{"compound": "the gas-phase protolysis BBr3 + PH3 → BBr2PH2 + HBr", "method": "ωB97M-V//ωB97X-D3(BJ)", "enthalpy of reaction at 298 K [kJ mol⁻¹]": 46.2, "ΔG_rxn (100 °C, 1 bar) [kJ mol⁻¹]": 43.0, "ΔG_rxn (200 °C, 1 bar) [kJ mol⁻¹]": 41.9, "ΔG_rxn (300 °C, 1 bar) [kJ mol⁻¹]": 40.7, "ΔG_rxn (400 °C, 1 bar) [kJ mol⁻¹]": 39.3}
{"compound": "homogeneous gas-phase protolytic reaction between GeH4 and CH3CH2OH producing GeH3OCH2CH3 and H2", "method": "ωB97M-V//ωB97X-D3(BJ)", "enthalpy of reaction at 298 K [kJ mol⁻¹]": -12.6, "ΔG_rxn (100 °C, 1 bar) [kJ mol⁻¹]": -4.3, "ΔG_rxn (200 °C, 1 bar) [kJ mol⁻¹]": -2.1, "ΔG_rxn (300 °C, 1 bar) [kJ mol⁻¹]": -0.2, "ΔG_rxn (400 °C, 1 bar) [kJ mol⁻¹]": 1.6}
{"compound": "the gas-phase abstraction TaH3Cp2 + NH2 → TaH2Cp2 + NH3", "method": "PBE0-D3(BJ)//ωB97X-D3(BJ)", "remark": "the same calculation in ωB97M-V missed its lab check on transition metals' reaction enthalpies; strong spin-orbit coupling is left out", "enthalpy of reaction at 298 K [kJ mol⁻¹]": -179.5}
{"compound": "the gas-phase protolysis MgCp2 + CH3OH → Mg(CH3O)Cp + CpH", "method": "PW6B95-D3(BJ)//ωB97X-D3(BJ)", "enthalpy of reaction at 298 K [kJ mol⁻¹]": 43.3}